Simulation summary

DFT (PBEsol) gives Ta2TiSi6 (001) (C222) (13.1-Å-thick slab) a density of electronic states g(E) within roughly 0.2 eV on either side of the Fermi level of 0.582 states/eV per atom. DFT-LDA gives a (001)-oriented film of Al5Cu (film thickness ~13 Å, {111}-oriented with respect to the parent cubic axes, Ga in place of the outermost Al) (remark: doubtful) a density of electronic states g(E) within roughly 0.2 eV on either side of the Fermi level of 0.343 states/eV per atom. r²SCAN+D3(BJ)-ATM predicts that the (010) surface of Nb2AsP (Imm2) (11.9 Å film) has a density of electronic states g(E) within roughly 0.2 eV on either side of the Fermi level of 0.475 states/eV per atom. DFT-LDA predicts that a (110)-oriented film of AlGaCu (approximately 8 Å thick) has a density of electronic states g(E) within roughly 0.2 eV on either side of the Fermi level of 0.481 states/eV per atom. WC predicts that ZrTiCN (110) (P4/mmm) (11.2-Å-thick slab) has a density of electronic states g(E) within roughly 0.2 eV on either side of the Fermi level of 0.362 states/eV per atom. DFT (PBEsol) gives WHfCN (P3m1) a density of electronic states g(E) within roughly 0.2 eV on either side of the Fermi level of 0.357 states/eV per atom, a ⟨vF⟩ of 3.702 10⁵ m/s, a GH of 198.3 GPa, a VRH Young's modulus of 491.6 GPa, a stiffness matrix element C11 of 573.2 GPa and a stiffness matrix element C12 of 201.4 GPa. SCC-DFTB (tight binding) gives 2H-elemental silver (0001) (9.5-Å-thick slab) a density of electronic states g(E) within roughly 0.2 eV on either side of the Fermi level of 0.362 states/eV per atom. DFT (PBEsol) gives C54 titanium disilicide (100) (Fddd) (6.0-Å-thick slab) a density of electronic states g(E) within roughly 0.2 eV on either side of the Fermi level of 0.715 states/eV per atom.